Calculations on orthorhombic PbY2S4 (Cmcm) with DFT-r2SCAN yield a modulus of rigidity of 28 GPa and a Young's modulus E of 74 GPa. Calculations on tetragonal V6CrIr (I4/mmm) with DFT-r2SCAN yield a modulus of rigidity of 94 GPa and a Young's modulus E of 243 GPa. With DFT-PBEsol, we obtain for AgHf8C4Br8 (P-3m1) a modulus of rigidity of 26 GPa and a Young's modulus E of 65 GPa. With r2SCAN+rVV10, we obtain for monoclinic B7O2N5F2 (P2_1/m) a modulus of rigidity of 29 GPa and a Young's modulus E of 74 GPa.